Computed values

BaCa2LaNi (space group P4/mmm) by r2SCAN meta-GGA => reflectance at a wavelength of 450 nm 53 %, reflectance at a wavelength of 550 nm 57 %, reflectance at a wavelength of 633 nm 54 %, reflectance at a wavelength of 650 nm 53 %